r2SCAN+U run on CaNi2TeO6 [R3] finished: specific heat capacity at constant volume cV (T = 298 K) = 0.496 J/g·K
DFT-r2SCAN run on monoclinic BiTeO4 [#5] finished: specific heat capacity at constant volume cV (T = 298 K) = 0.295 J/g·K
DFT-r2SCAN run on BiZrO4 [P-1] finished: specific heat capacity at constant volume cV (T = 298 K) = 0.328 J/g·K
DFT-r2SCAN run on CsV3O8 [P21/m] finished: specific heat capacity at constant volume cV (T = 298 K) = 0.528 J/g·K
r2SCAN+rVV10 run on orthorhombic SrTeS3 [#33] finished: specific heat capacity at constant volume cV (T = 298 K) = 0.374 J/g·K
DFT-r2SCAN run on tetragonal TaEuNaKO5 [#129] finished: specific heat capacity at constant volume cV (T = 298 K) = 0.383 J/g·K
r2SCAN+rVV10 run on tetragonal SnGa4Sb2Se [#121] finished: specific heat capacity at constant volume cV (T = 298 K) = 0.264 J/g·K
r2SCAN+rVV10 run on monoclinic ordered Ba0.5Sr0.25Ca0.25Se [#10] finished: specific heat capacity at constant volume cV (T = 298 K) = 0.270 J/g·K
DFT-r2SCAN run on type-a potassium copper fluoride finished: specific heat capacity at constant volume cV (T = 298 K) = 0.696 J/g·K
r2SCAN+rVV10 run on cubic CdLu2Se4 [#227] finished: specific heat capacity at constant volume cV (T = 298 K) = 0.216 J/g·K
r2SCAN+U run on monoclinic Ni2Ba2ClF7 [#11] finished: specific heat capacity at constant volume cV (T = 298 K) = 0.475 J/g·K
DFT-r2SCAN run on cubic ordered Cd0.25Zn0.75S [#215] finished: specific heat capacity at constant volume cV (T = 298 K) = 0.415 J/g·K
r2SCAN+U run on orthorhombic CrCl2 (chromium(II) chloride) [#58] finished: specific heat capacity at constant volume cV (T = 298 K) = 0.564 J/g·K
r2SCAN+rVV10 run on ZnGa2Te4 [I-42m] finished: specific heat capacity at constant volume cV (T = 298 K) = 0.235 J/g·K
DFT-r2SCAN run on monoclinic Ga2SrSi2O8 [#14] finished: specific heat capacity at constant volume cV (T = 298 K) = 0.535 J/g·K
r2SCAN+rVV10 run on rhombohedral MoTeSe [#160] finished: specific heat capacity at constant volume cV (T = 298 K) = 0.230 J/g·K
DFT-r2SCAN run on trigonal ordered Mg0.5Zn0.5O [#156] finished: specific heat capacity at constant volume cV (T = 298 K) = 0.638 J/g·K
r2SCAN+U run on monoclinic Ni2VO7P [#8] finished: specific heat capacity at constant volume cV (T = 298 K) = 0.613 J/g·K
r2SCAN+U run on MnIn2SnO6 [R3] finished: specific heat capacity at constant volume cV (T = 298 K) = 0.395 J/g·K
DFT-r2SCAN run on tetragonal BiCa4PO [#107] finished: specific heat capacity at constant volume cV (T = 298 K) = 0.385 J/g·K
DFT-r2SCAN run on hexagonal AlMnSm3S7 [#173] finished: specific heat capacity at constant volume cV (T = 298 K) = 0.359 J/g·K
r2SCAN+rVV10 run on tetragonal Bi3Ba5F [#140] finished: specific heat capacity at constant volume cV (T = 298 K) = 0.165 J/g·K
r2SCAN+rVV10 run on Cs2PtI6 [Fm-3m] finished: specific heat capacity at constant volume cV (T = 298 K) = 0.181 J/g·K
r2SCAN+U run on monoclinic NiSnP2O8 [#11] finished: specific heat capacity at constant volume cV (T = 298 K) = 0.530 J/g·K
DFT-r2SCAN run on rhombohedral AuSiP [#160] finished: specific heat capacity at constant volume cV (T = 298 K) = 0.247 J/g·K
DFT-r2SCAN run on B2AsP [P-4m2] finished: specific heat capacity at constant volume cV (T = 298 K) = 0.494 J/g·K
r2SCAN+U+rVV10 run on orthorhombic TiOCl (titanium(III) oxychloride) [#59] finished: specific heat capacity at constant volume cV (T = 298 K) = 0.621 J/g·K
DFT-r2SCAN run on Ti3SnO8 [P2] finished: specific heat capacity at constant volume cV (T = 298 K) = 0.564 J/g·K
DFT-r2SCAN run on triclinic Ti2O9P2 [#2] finished: specific heat capacity at constant volume cV (T = 298 K) = 0.693 J/g·K
r2SCAN+rVV10 run on rhombohedral AuCs3Te2 [#167] finished: specific heat capacity at constant volume cV (T = 298 K) = 0.174 J/g·K
DFT-r2SCAN run on rhombohedral WZn2MgO6 [#146] finished: specific heat capacity at constant volume cV (T = 298 K) = 0.438 J/g·K
r2SCAN+rVV10 run on trigonal AlSiAsSe [#156] finished: specific heat capacity at constant volume cV (T = 298 K) = 0.418 J/g·K